First-principles data

TASK run on O_i near the SiO₂/Si-strained Si₀.₇₅Ge₀.₂₅(001) interface, 1.9 Å into the amorphous SiO2 from interface 1, bonded to 1 Ge + 2 Si at charge +1, bonded to 2 Si at charge -2 (remark: one site in one model; one charge is only metastable; its depth differs with its charge; the same calculation in HSE06 missed its lab check) finished: ε(+1/0) − E_VBM, Si₀.₇₅Ge₀.₂₅ = -2.08 eV
HISS run on Pt_Si near the interface of HfO₂/SiO₂ on Si₀.₇₅Ge₀.₂₅(001) strained to Si, 3.1 Å into the Si0.75Ge0.25 from interface 1, the upper (001) face of Si0.75Ge0.25 against SiO2 (remark: one site in one model) finished: ε(0/-1) − E_VBM, Si₀.₇₅Ge₀.₂₅ = 0.69 eV
TASK run on Si vacancy with added H near the interface of pseudomorphic Si0.75Ge0.25 on Si(001), 3.4 Å into the Si from interface 1 (remark: one site in one model; one charge is only metastable; the same calculation in HSE06 missed its lab check) finished: ε(+1/0) − E_VBM, Si₀.₇₅Ge₀.₂₅ = -0.20 eV, ε(-1/-2) − E_VBM, Si₀.₇₅Ge₀.₂₅ = 0.94 eV